r2SCAN meta-GGA run on CuNbO3 (space group C2/m, monoclinic) finished: crystallographic density Dx = 4.86 g/cm³, E_hull (compound itself excluded from the hull) = 52 meV per atom, cohesive energy = 5.89 eV/atom
HSE06 hybrid DFT run on Li3BiZn2O6 (space group C2/m) finished: calculated bandgap = 3.1 eV
r2SCAN+rVV10 run on In3Te4 (space group R-3m, rhombohedral) finished: exfoliation energy = 18.3 meV/Å², exfoliation energy per unit area without the van der Waals term = 4 meV/Å²
DFT (PBEsol) run on Hf10InGa3C6Sb (space group P3m1, trigonal) finished: E_f = -0.8 eV/atom
r2SCAN+rVV10 run on CaHg2Cl6 (space group P42/mnm) finished: magnetization M = 0.0 μB per atom
HSE06+D3 run on BaIn2SiS6 (space group P31) finished: magnetization M = 0.0 μB per atom
r2SCAN meta-GGA run on Ca2NiCu2 (space group Cmcm, orthorhombic) finished: E_f = 0.0 eV/atom
r2SCAN meta-GGA run on UTaC2 (space group P63/mmc, hexagonal), neutral C vacancy, C-rich finished: formation energy = 2.0 eV